Calculated properties

Task: estimate the r²SCAN result for an O atom (bonded to 1 In and 2 Ga; 3.21 Å from the defect) at an O vacancy (charge +2; the missing O was bonded to 2 Ga and 1 Zn; nearest metals Zn at 2.0 Å, Ga at 2.4 Å, Ga at 3.0 Å, Zn at 3.5 Å and In at 3.6 Å) in a-InGaZnO (In:Ga:Zn = 1:4:1) (remark: such values missed their lab check; a learned potential made the glass).
Answer: ¹⁷O C_Q 4.95 MHz and electric field gradient asymmetry parameter 0.56

Q: What does HSE06 on r²SCAN geometries give for an O atom (bonded to 1 In, 1 Ga and 2 Zn; 3.45 Å from the defect) at an O vacancy (charge 0; the missing O was bonded to 2 In and 1 Zn; nearest metals In at 1.7 Å, In at 2.2 Å, Zn at 2.4 Å, In at 3.0 Å and In at 3.1 Å) in a-InGaZnO (In:Ga:Zn = 2:1:3) (remark: such values missed their lab check; a learned potential made the glass)?
A: The ¹⁷O C_Q is 2.52 MHz.

Q: What does LAK on r²SCAN geometries give for an O atom (bonded to 4 Zn; 2.77 Å from the defect) at interstitial H (charge -1; as H on metal; nearest metals Zn at 1.6 Å, Zn at 1.7 Å, Zn at 2.8 Å, Zn at 3.1 Å and Zn at 3.2 Å) in amorphous In-Zn-O with In:Zn = 1:3 (remark: such values missed their lab check; a learned potential made the glass; usually not the lowest form at this charge; includes a lasting rearrangement of the glass)?
A: The ¹⁷O C_Q is 1.80 MHz.

Task: estimate the HSE06 on r²SCAN geometries result for an O atom (bonded to 3 In; 1.58 Å from the defect) at interstitial H (charge -1; as a hydroxyl; nearest metals In at 2.4 Å, In at 2.5 Å, In at 2.7 Å, In at 2.9 Å and In at 2.9 Å) in amorphous In2O3 (remark: such values missed their lab check; a learned potential made the glass; it may ionize in a larger cell; metals trap two of the electrons, and in HSE06 such forms are almost never as stable as charge +1; includes a lasting rearrangement of the glass).
Answer: ¹⁷O C_Q 4.10 MHz

Task: estimate the HSE06 on r²SCAN geometries result for an O atom (neighbours Ga at 1.90 Å (which has 5 O), Ga at 1.95 Å (6 O), Zn at 1.97 Å (4 O); 2.69 Å from the defect) at interstitial H (charge -1; as H on metal; nearest metals Ga at 1.5 Å, Zn at 2.0 Å, Ga at 3.0 Å, Ga at 3.3 Å and Ga at 3.3 Å) in amorphous Ga-Zn-O with Ga:Zn = 5:1 (remark: such values missed their lab check; a learned potential made the glass; usually not the lowest form at this charge; includes a lasting rearrangement of the glass).
Answer: ¹⁷O C_Q 6.21 MHz and electric field gradient asymmetry parameter 0.29

Task: estimate the HSE06 on r²SCAN geometries result for an O atom (bonded to 2 Ga; 3.57 Å from the defect) at interstitial H (charge +1; as a hydroxyl; nearest metals Ga at 2.5 Å, In at 2.6 Å, Ga at 2.6 Å, Ga at 2.7 Å and In at 2.8 Å) in amorphous In-Ga-O with In:Ga = 1:5 (remark: such values missed their lab check; a learned potential made the glass; the sign means little, as η is near 1).
Answer: ¹⁷O C_Q -5.09 MHz

Task: estimate the HSE06 on r²SCAN geometries result for an O atom (bonded to 2 Ga and 1 Zn; to 1 Ga and 3 Zn without the defect; 2.83 Å from the defect) at interstitial H (charge -1; as H on metal; nearest metals Ga at 1.5 Å, Ga at 2.7 Å, Ga at 2.8 Å, Ga at 3.2 Å and Zn at 3.3 Å) in a-InGaZnO4 (low density, 5.53 g/cc) (remark: such values missed their lab check; a learned potential made the glass; usually not the lowest form at this charge; includes a lasting rearrangement of the glass).
Answer: ¹⁷O C_Q 3.38 MHz

Task: estimate the r²SCAN result for an O atom (bonded to 3 In and 1 Zn; 2.61 Å from the defect) at an O vacancy holding one H (charge -1; as H on metal; the missing O was bonded to 4 In; nearest metals In at 2.2 Å, In at 2.3 Å, In at 2.5 Å, In at 2.6 Å and Ga at 3.5 Å) in a-InGaZnO (In:Ga:Zn = 3:1:1) (remark: such values missed their lab check; a learned potential made the glass; it may ionize in a larger cell; metals trap two of the electrons, and in HSE06 such forms are almost never as stable as charge +1).
Answer: ¹⁷O C_Q 2.65 MHz and electric field gradient asymmetry parameter 0.32